DFT results

reaction Ru(C2H4)Cp(CO)2* → RuCp(CO)2* + C2H4* on Ru(0001)
functional: harmonic transition-state theory on rev-vdW-DF2
remark: this method missed its lab check on barriers; the path may rise further; only an estimate, as no saddle converged
log10 of the backward rate constant in site⁻¹ s⁻¹ at 300 °C and unit coverages: 7.0

dissociation of adsorbed AlH3Cl into adsorbed AlH2Cl and H on Mo(110)
functional: harmonic transition-state theory on rev-vdW-DF2
remark: this method missed its lab check on barriers; the path may not begin at the reactant's pose; no saddle was found on the path
log10 of the backward rate constant in site⁻¹ s⁻¹ at 300 °C and unit coverages: 7.2

reaction Ir(MeCp)(chd)* → Ir(chd)* + (MeCp)* on Ir(111) precovered with 5.6 CO per nm², 1.61 nm² cell, chd: 1,3-cyclohexadiene
functional: harmonic transition-state theory on RPBE//rev-vdW-DF2
remark: DFT didn't follow the whole path
log10 of the backward rate constant in site⁻¹ s⁻¹ at 300 °C and unit coverages: -10.5

the reaction Al(hfac)(CH3)2* → Al(hfac)(CH3)* + CH3* on Rh(111), hfac: hexafluoroacetylacetonate
functional: harmonic transition-state theory on rev-vdW-DF2
remark: this method missed its lab check on barriers
log10 of the backward rate constant in site⁻¹ s⁻¹ at 300 °C and unit coverages: 7.6